Calculated properties

normal spinel MnGa2O4 by GGA-PBEsol => G_Hill 63.42 GPa, VRH-averaged elastic modulus E 170.3 GPa, max. atomic spin moment ms 4.335 Bohr magnetons, VRH Poisson's ratio 0.343, aggregate compressional wave velocity VP 6.803 km/s [experiment: ordered moment 3.6 μB (spinel, for Mn, Mn2+ on tetrahedral A sites, neutron diffraction)]
InGa3As4 (P-4m2) by PET-OMat-S+D3(BJ) (machine-learned potential) => G_Hill 32.79 GPa, VRH-averaged elastic modulus E 83.90 GPa, C11 112.8 GPa, C12 27.35 GPa, C13 49.11 GPa, C33 93.83 GPa
rhombohedral Bi2Se3 (R-3m, #166) by GFN1-xTB (tight binding) => G_Hill 17.04 GPa, VRH-averaged elastic modulus E 45.32 GPa, C11 83.11 GPa, C12 33.55 GPa, C13 32.60 GPa, C33 50.03 GPa [experiment: Bi2Se3 (R-3m): Young's modulus 58.6 GPa (thin film on sapphire, approximate value)]
monoclinic PdNi3GeSi3 (Pm, #6) by PET-OMat-S (machine-learned potential) => G_Hill 56.48 GPa, VRH-averaged elastic modulus E 150.4 GPa, VRH Poisson's ratio 0.332, aggregate compressional wave velocity VP 5.707 km/s, vt (polycrystal) 2.865 km/s, elastic Debye temperature θD 404.2 K
rock-salt LaP (Fm-3m) by GGA-PBEsol => G_Hill 46.45 GPa, VRH-averaged elastic modulus E 116.2 GPa, C11 180.9 GPa, C12 26.40 GPa, C44 32.63 GPa
trigonal Mg3Hg3S5Se (P3m1, #156) by PET-OMat-S (machine-learned potential) => G_Hill 17.27 GPa, VRH-averaged elastic modulus E 46.53 GPa, C11 75.06 GPa, C12 42.45 GPa, C13 34.27 GPa, C33 83.65 GPa
YLuO3 (P3m1) by SevenNet-l3i5 (machine-learned potential) => G_Hill 35.35 GPa, VRH-averaged elastic modulus E 98.07 GPa, C11 251.3 GPa, C12 148.5 GPa, C13 96.31 GPa, C33 169.3 GPa
trigonal MnAs2O6 (P-31m, #162) by PET-OMat-S (machine-learned potential) => G_Hill 65.12 GPa, VRH-averaged elastic modulus E 167.5 GPa, C11 311.6 GPa, C12 128.3 GPa, C13 56.97 GPa, C33 159.9 GPa
tetragonal ordered Sc0.5Ga0.5N (P4/mmm, #123) by GGA-PBEsol => G_Hill 142.5 GPa, VRH-averaged elastic modulus E 348.1 GPa, C11 430.7 GPa, C12 69.14 GPa, C13 132.7 GPa, C33 342.6 GPa
tetragonal ordered Si0.5Ge2.5N4 (I-4, #82) by PET-MAD-S 1.6 (machine-learned potential) => G_Hill 117.4 GPa, VRH-averaged elastic modulus E 299.0 GPa, C11 307.0 GPa, C12 175.3 GPa, C13 174.8 GPa, C33 313.5 GPa
tetragonal ordered GeS0.5Se0.5 (P4/mmm, #123) by LDA => G_Hill 52.64 GPa, VRH-averaged elastic modulus E 126.8 GPa, VRH Poisson's ratio 0.204, aggregate compressional wave velocity VP 5.231 km/s, vt (polycrystal) 3.188 km/s, elastic Debye temperature θD 382.8 K
hexagonal NbMoPt6 (P-6m2, #187) by SevenNet-0 (machine-learned potential) => G_Hill 49.31 GPa, VRH-averaged elastic modulus E 138.5 GPa, C11 304.6 GPa, C12 210.5 GPa, C13 204.5 GPa, C33 321.6 GPa